GeSi11C2 (R3m), +2.4% biaxial strain in the (0001) plane by PET-OMat-S (machine-learned potential) -> energy relative to the unstrained cell 11.75 meV/atom, mean in-plane stress, positive in tension 4.320 GPa
GeC, 2D sheet, uniaxial strain εxx = -0.8%, x ∥ shortest lattice vector by GFN1-xTB (tight binding) -> energy relative to the unstrained cell 1.089 meV/atom, uniaxial stress, positive in tension -0.940 N/m